First-principles data

| Compound | Case | Theory | Remark | Result |
|---|---|---|---|---|
| extra H atom at an interstitial site near the amorphous HfO2/amorphous InGa3Zn2O8 interface | d = 0.2 Å from interface 1 into a-InGa3Zn2O8, bonding: 1 O (q = +1), 1 Hf + 1 Zn (q = -1) | TASK | one site in one model; one charge is only metastable; the same calculation in HSE06 missed its lab check | +1/0 CTL referenced to the VBM of amorphous InGa3Zn2O8 5.18 eV; +1/-1 CTL referenced to the VBM of amorphous InGa3Zn2O8 3.29 eV |
| interstitial H near the interface of amorphous Al2O3 on amorphous InGa3Zn2O8 | 5.5 Å into the amorphous InGa3Zn2O8 from interface 2, bonded to 1 O at charge +1, bonded to 2 Ga at charge -1 | r2SCAN meta-GGA | one site in one model; one charge is only metastable; the same calculation in HSE06 missed its lab check | +1/0 CTL referenced to the VBM of amorphous InGa3Zn2O8 4.55 eV |